DFT results

crystal, space group, system, theory, remark, result, expt.
cubic lithium copper silicide Li2CuSi, F-43m, spin-orbit: if heavy, linear response in r2SCAN, -, electron-phonon coupling constant λ 0.33, -
calcite-type ScBO3, R-3c, -, "r2SCAN, quasi-harmonic to first order", -, r²SCAN orientation-averaged coefficient of linear thermal expansion at room temperature 5.1 ppm/K; r²SCAN mean coefficient of linear thermal expansion (CLTE) between 300 and 1000 K 6.5 ppm/K; r2SCAN Grüneisen parameter γ at room temperature 0.98; (∂P/∂T)_V at room temperature (r2SCAN) 2.53 MPa/K; r2SCAN lattice thermal expansion coefficient (1/a)(da/dT) at room temperature 1.6 ppm/K; linear thermal expansion coefficient along the b axis at room temperature (r2SCAN) 1.6 ppm/K, "linear thermal expansion coefficient 1.24 10⁻⁶/K (calcite type, in the basal plane, 298 K)"
Cs3Au7, P-1, -, rev-vdW-DF2, -, mass density 9.86 g/cm³; formation energy with respect to competing phases 47 meV per atom; DOS(EF) 0.30 per eV per atom, -
orthorhombic nickel indium arsenide Ni2InAs, Pmmn, -, r2SCAN, -, incompressibility 128 GPa, -
monoclinic copper mercury fluoride CuHgF5, C2/c, -, r2SCAN+U, -, magnetization M 0.00 μ_B/atom, -
orthorhombic MgSnAsP, I212121, -, r2SCAN+rVV10, -, "max. principal κL (300 K, BTE, r2SCAN) 13.16 W/m-K", -
zinc-blende BePo, -, -, r2SCAN+rVV10, -, magnetization M 0.00 μ_B/atom, -
trigonal W7Te12S14, P3, -, r2SCAN+rVV10, -, mass density 6.51 g/cm³; formation energy with respect to competing phases 51 meV per atom; energy of cohesion 4.53 eV per atom, -
monoclinic ruthenium arsenide RuAs4, C2/c, "wavelength: 980, thickness: 1000, diameter: 20, bias: 1, gap: HSE06, bands: hse06, shift: -0.28", "HSE06, with r2SCAN's spin-orbit correction and a shift set by hand", with an input set by hand, computed bandgap of the photodiode absorber 0.60 eV, -
tetragonal HoCuAsO, P4/nmm, -, r2SCAN, -, volume 16.0 Å³ per atom, -
tetragonal Pd-Zn-In compound Pd5Zn2In2, P4/mmm, spin-orbit: if heavy, r2SCAN, -, "ρph(300 K) along the best-conducting direction (r2SCAN, SOC-corrected where applicable) 6.62 micro-ohm cm; resistivity anisotropy ρ_max/ρ_min (r2SCAN, with any spin-orbit correction) 2.23; phonon-limited resistivity at 77 K from the Ziman formula (r2SCAN, including any spin-orbit correction) 2.09 micro-ohm cm; d ln ρe-ph/dT at room temperature (r2SCAN, SOC-corrected where applicable) 0.347 % per K; electron momentum relaxation time at room temperature (Drude model) 15.4 fs; r2SCAN plasma frequency 5.51 eV", -
orthorhombic Li2CuVSe2S2, Pmm2, -, r2SCAN, -, r2SCAN phonon thermal conductivity in the a direction at room temperature from Boltzmann transport theory 2.11 W/m-K; r2SCAN lattice thermal conductivity κL in the b direction at room temperature from the phonon Boltzmann equation 1.91 W/m-K; lattice thermal conductivity κL in the c direction at room temperature from the phonon BTE with the r2SCAN functional 8.83 W/m-K; phonon MFP at 50% of cumulative κL at room temperature from the Boltzmann transport equation with r2SCAN 35.4 nm; r2SCAN-BTE orientationally averaged lattice thermal conductivity at room temperature in the isotopically pure limit 4.42 W/m-K; four-phonon (4ph) share of scattering among the phonons responsible for heat transport at room temperature from the Peierls–Boltzmann equation in r2SCAN 23.3 %, -
LaCu4P3, P4/nmm, (103) surface, r2SCAN, -, vacuum work function 3.59 eV, -
hexagonal In-Sn compound InSn4, P6/mmm, -, PBEsol, -, mass density 7.36 g/cm³; formation energy with respect to competing phases 6 meV per atom; DOS(EF) 0.50 per eV per atom, -
triclinic lithium molybdenum oxide LiMo2O6, P-1, -, r2SCAN+U, -, ΔHf -2.01 eV per atom, -
tetragonal Sc4O5F2, I4cm, (1 0 1) facet, r2SCAN, -, γ_surf 1.17 J/m^2, -